| Compound | Symmetry | Case | Theory | Remark | Result |
|---|---|---|---|---|---|
| tetragonal strontium titanate | #140 | rhodium replacing titanium, total magnetic moment 3 μB for q = +2 and 2 μB for q = +1 | r²SCAN | depends on the cell's size; may include a distortion of the host itself | mass-weighted displacement ΔQ between the charge states (+2/+1) 1.52 amu^½ Å; largest displacement of an atom between the charge states (+2/+1) 0.07 Å |
| pristine α-Al$_{2}$O$_{3}$(0001) | - | band of the rock of CH3 bonded to Si (the higher in wavenumber of 2 such; 2 modes per cell) at the reacting site after the step SiMe2(NMe2)2 → SiMe2(NMe2)* + NMe2*, lateral cell size 1.4 nm² | rev-vdW-DF2 | such values missed their lab check in r2SCAN+rVV10; other bonds also changed, which the equation doesn't show; the product may have lower forms | harmonic wavenumber (intensity-weighted mean) 846 cm-1 |
| vitreous LaAlO$_{3}$ | - | reaction Al-O + H2O → Al-OH + H-O of one molecule with one Al-O bond, at one 1.76 Å bond picked for a low transition state and for a low product, with the attacked Al bonded to 4 O, and the leaving O to 2 Al and 1 La at angles of 95° and 121° to the bond | rev-vdW-DF2 on r²SCAN+rVV10 geometries | not checked against measurements; a learned potential made the glass; other bonds change too; the search is unsure in glasses with a metal; the energy may include a settling of the glass | energy of the molecule beside the bond before it reacts (relative to the free gas and the empty glass) -0.13 eV |
| cubic zinc sulfide | - | copper replacing zinc, total magnetic moment 1 μB for q = 0 and 0 μB for q = -1 | DD-r²SCAN | the carrier changes its orbital on the way; from an extrapolated curve; such barriers missed their lab check, and real ones can be far lower | classical capture barrier from the configuration-coordinate curves (hole capture at charge -1) 1.18 eV |
| aqueous [WO$_{2}$(C$_{3}$H$_{2}$O$_{4}$)$_{2}$]²⁻ ion | - | distorted octahedral, singlet, ligand bound by 4 carboxyl O; ligand, in any protonation state: malonate | B3LYP-D4/C-PCM with no outer waters | - | zero-point energy 302.4 kJ/mol; coordination number of W 6 |
| perovskite SrZrO3 with 6 Hf for Zr in 8 formula units | - | one quasi-random cell, stress-free, space group P21/m, pseudocubic axes a ≤ b ≤ c | r²SCAN+rVV10 | this method missed its lab check | soft-mode frequency along a 138 cm-1; soft-mode frequency along b 137 cm-1; soft-mode frequency along c 137 cm-1; soft-mode share of the ionic permittivity along a 0.18; soft-mode share of the ionic permittivity along b 0.11; soft-mode share of the ionic permittivity along c 0.12 |
| gas-phase proton-transfer reaction TaH$_{2}$(CH$_{3}$O)$_{3}$ + H$_{2}$ → TaH$_{3}$(CH$_{3}$O)$_{2}$ + CH$_{3}$OH | - | - | ωB97X-D3(BJ) | - | reaction entropy at 298 K and 1 bar 48.4 J/(mol K); zero-point contribution to the reaction enthalpy 14.4 kJ/mol |
| alpha-cristobalite SiO$_{2}$ (101) surface carrying 4.9 × 10¹⁴ single silanols/cm² | - | band of the bend of OH bonded to Si and Zr (mixed with the Si-O stretch of OH bonded to Si; one mode per cell) at the reacting site before the step Zr-O-H* + Hf(NMe2)4 → Zr-O-Hf(NMe2)3* + HNMe2 (earlier: ZrCl4 binds at O-H and loses Cl as HCl, then H2O replaces the grafted group's Cl with OH, releasing HCl (three times)), lateral cell size 1.6 nm² | rev-vdW-DF2 | not checked against measurements | infrared intensity (per cell, field normal to the surface) 2.0 km/mol |